R-3m KLaS2(10-14) on I-42d CuInSe2(110); r²SCAN+rVV10 with HSE06 band edges; E$_{v}$(KLaS$_{2}$) - E$_{v}$(CuInSe$_{2}$) -1.14 eV; E$_{c}$(KLaS$_{2}$) - E$_{c}$(CuInSe$_{2}$) 1.56 eV
β-Al$_{0.5}$In$_{0.25}$Ga$_{1.25}$O$_{3}$/β-Ga$_{0.5}$Al$_{1.5}$O$_{3}$ heterojunction grown on β-Al$_{0.5}$Ga$_{1.5}$O$_{3}$(010); a dielectric-dependent hybrid with spin–orbit coupling (remark: this method failed a lab check: barrier for holes); E$_{v}$(β-Al0.5In0.25Ga1.25O3) - E$_{v}$(β-Ga0.5Al1.5O3) 0.262 eV
cubic AgBr(100)/rhombohedral InSe(0001) heterointerface, fit 2; r²SCAN+rVV10 with HSE06 band edges; E$_{v}$(AgBr) - E$_{v}$(InSe) 0.181 eV; E$_{c}$(AgBr) - E$_{c}$(InSe) 1.00 eV
tetragonal W$_{5}$Si$_{3}$(110) deposited on monoclinic HfO$_{2}$(10-1); r²SCAN+rVV10 with HSE06 band edges (remark: this method failed a lab check: a barrier's change between two metals on one substrate); E$_{c}$ − E$_{F}$ at the interface 1.95 eV; E$_{F}$ − E$_{v}$ at the interface 3.72 eV